DFT results

* 2H-molybdenum disulfide (P6₃/mmc), carbon–carbon defect pair (CS–CS), 2H polytype, at the measured lattice, charge 0, atom: Mo with 2 C at 2.02 to 2.03 Å and 4 S at 2.40 Å, 2.0 Å from the defect: PBEsol ΔSCF on r2SCAN geometries (remark: such values missed their lab check, which had only other elements) Mo 3d core-electron binding energy shift (ΔCEBE) relative to the pristine lattice -0.40 eV